DFT results

When Mn5Co3N (space group P4/mmm) is calculated with r2SCAN, the E_f is -0.3 eV/atom.
When Tl2PbBr4 (space group I-42d) is calculated with PBEsol, the net magnetic moment μ is 0.0 Bohr magnetons per atom.
We ran r2SCAN+D4 on Sb2O2S (space group Pmmn) and found that its E_f is -1.0 eV/atom.
We ran r2SCAN on Sr3Ni2O5Cl2 (space group I4/mmm) and found that its mass per unit volume is 4.90 g cm⁻³, its energy relative to competing phases is 38 meV/atom, its E_coh per atom is 4.82 eV/atom and its Fermi-level density of states is 0.16 per eV per atom.
We ran r2SCAN+rVV10 on YNi2Br6 (space group P-31m) (remark: the magnetic order is undecided) and found that its net magnetic moment μ is 0.3 Bohr magnetons per atom.
We ran r2SCAN on ZnRh2Se4 (space group Fd-3m) and found that its E_f is -0.6 eV/atom.
We ran r2SCAN on Zr2ON2 (space group Fddd) and found that its average volume per atom is 14 A^3/atom.
When cryolite-type Na3GdCl6 (space group P21/c) is calculated with PBE, the average volume per atom is 27 A^3/atom.